Calculated properties

wurtzite MgTe in P6₃mc, no. 186, -1% biaxial strain in the (11-20) plane
functional: SCAN
energy relative to the unstrained cell: 1.198 meV/atom
mean in-plane stress, positive in tension: -0.561 GPa